First-principles data

* zinc-blende SiC, B-vacancy pair (B_C–V_C), 3C polytype, charge 0, spin 1/2, about Cs symmetry, nucleus: C with 4 Si at 1.87 to 1.88 Å, 1.87 Å from the atom with the most spin, mean of 2 alike: DD-PBE0 on HSE06 geometries isotropic ¹³C hyperfine coupling a 17.8 MHz, axial ¹³C hyperfine coupling b (A∥ = a + 2b) 3.44 MHz, net spin on the atom (in its Voronoi cell) 0.035 electrons
* diamond (C), S-Si pair (S_C–Si_C), charge -1, spin 1/2, about Cs symmetry, nucleus: C with 4 C at 1.50 to 1.57 Å, 1.5 Å from the atom with the most spin: r2SCAN on HSE06 geometries (remark: in a test radical the isotropic part was over 25% off the all-electron value) isotropic ¹³C hyperfine coupling a 36.8 MHz, axial ¹³C hyperfine coupling b (A∥ = a + 2b) 1.09 MHz